First-principles data

| Crystal | Space group | Case | Method | Remark | Result |
|---|---|---|---|---|---|
| Mo₂RhPt | Pmm2 | neutral Pt_Rh defect, periodic cell with 32 atoms | HSE06 | - | density of states within about 0.4 eV of the Fermi energy 0.447 states/eV per atom |
| YAgAl4Ge2 | R-3m | (11-20) surface, 10.5 Å film | MACE-MPA-0 (machine-learned potential) | - | surface energy σ 0.84 J m⁻² |
| BaCdOPo | P63mc | (11-20) surface, 8.9 Å film | PBEsol | - | conduction band minimum below the vacuum level 2.85 eV |
| ScOI | - | sheet | LDA | - | conduction band minimum below the vacuum level 4.16 eV |
| ZrGeO4 | P21/c | (010) surface, 7.0 Å film | HSE06 | - | valence band maximum below the vacuum level 8.55 eV |
| SrMgSn | Pnma | (001) face, film thickness 17.5 Å | TM | doubtful: it includes the strain energy of another functional's geometry | surface energy σ 0.86 J m⁻² |
| Nb₄N₅ | I4/m | Hf_Nb defect, substituted fraction x = 1/16 | r2SCAN | - | density of states within about 0.4 eV of the Fermi energy 0.207 states/eV per atom |
| Ta₂NbWC₃ | R3m | - | PBEsol | without LO-TO splitting | highest Γ-point phonon frequency 696 cm^-1 |